Simulation summary

| Compound | Space group | Method | abs. cross section per particle volume (small sphere in water, 400–700 nm) [μm²/μm³] | abs. cross section per particle volume (small sphere in water, 700–1350 nm) [μm²/μm³] |
|---|---|---|---|---|
| cubic YZn<sub>3</sub>Mn<sub>4</sub>O<sub>12</sub> | Im-3, no. 204 | r2SCAN+U | 11 | 4.6 |
| MnRh2Ga3 | P4/mmm | r2SCAN | 16 | 5.4 |
| CoNi2Ir | P2/m | r2SCAN | 10 | 2.9 |
| tetragonal Ca<sub>4</sub>AlSn<sub>3</sub> | I4/mcm, no. 140 | r2SCAN | 12 | 4.3 |
| orthorhombic La<sub>2</sub>Zn<sub>3</sub>Ge<sub>6</sub> | Cmcm, no. 63 | r2SCAN | 8.8 | 2.9 |
| hexagonal Hf<sub>4</sub>SnC<sub>3</sub> | P6<sub>3</sub>/mmc, no. 194 | r2SCAN | 15 | 5.3 |
| tetragonal Mg<sub>2</sub>Rh<sub>5</sub>GeSi<sub>2</sub> | P4/mbm, no. 127 | r2SCAN | 17 | 5.5 |
| orthorhombic TaNb<sub>2</sub> | Cmmm, no. 65 | r2SCAN | 15 | 4.4 |